Simulation summary

With r²SCAN, we obtain for PtSc₆Sb₂ (P6̄2m, no. 189) a states at the Fermi level per eV per atom of its element (Sc 3d) of 0.85, a states at the Fermi level per eV per atom of its element (Pt 5d) of 0.14, a states at the Fermi level per eV per atom of its element (Sb 5s) of 0.008 and a states at the Fermi level per eV per atom of its element (Sb 5p) of 0.058.

Calculations on PaEuAs₂ (R3̄m, no. 166) with r²SCAN+rVV10 yield a states at the Fermi level per eV per atom of its element (Eu 5d) of 0.32, a states at the Fermi level per eV per atom of its element (Eu 4f) of 0.58, a states at the Fermi level per eV per atom of its element (Pa 6d) of 0.32, a states at the Fermi level per eV per atom of its element (Pa 5f) of 2.36, a states at the Fermi level per eV per atom of its element (As 4s) of 0.002 and a states at the Fermi level per eV per atom of its element (As 4p) of 0.044.

Calculations on Zn₄ScSr (P6/mmm, no. 191) with r²SCAN yield a states at the Fermi level per eV per atom of its element (Sr 4d) of 0.69, a states at the Fermi level per eV per atom of its element (Sc 3d) of 0.89 and a states at the Fermi level per eV per atom of its element (Zn 3d) of 0.006.

Calculations on AlNi₂Nd₂ (Immm, no. 71) with r²SCAN yield a states at the Fermi level per eV per atom of its element (Nd 5d) of 0.73, a states at the Fermi level per eV per atom of its element (Ni 3d) of 0.49 and a states at the Fermi level per eV per atom of its element (Al 3p) of 0.63.

With r²SCAN, we obtain for Ni₉Hf₂Ca (R3̄m, no. 166) a states at the Fermi level per eV per atom of its element (Ca 3d) of 0.23, a states at the Fermi level per eV per atom of its element (Hf 5d) of 0.51 and a states at the Fermi level per eV per atom of its element (Ni 3d) of 0.77.

With r²SCAN, we obtain for Mg₄Sc₅ (I4/mmm, no. 139) a states at the Fermi level per eV per atom of its element (Sc 3d) of 1.30.

Calculations on ZnIrMnTa (I4̄m2, no. 119) with r²SCAN yield a states at the Fermi level per eV per atom of its element (Ta 5d) of 0.13, a states at the Fermi level per eV per atom of its element (Mn 3d) of 0.16, a states at the Fermi level per eV per atom of its element (Ir 5d) of 0.059 and a states at the Fermi level per eV per atom of its element (Zn 3d) of 0.002.

With r²SCAN+rVV10, we obtain for PdCs₅As₂ (P6₃/mmc, no. 194) a states at the Fermi level per eV per atom of its element (Pd 4d) of 1.15, a states at the Fermi level per eV per atom of its element (As 4s) of 0.005 and a states at the Fermi level per eV per atom of its element (As 4p) of 1.35.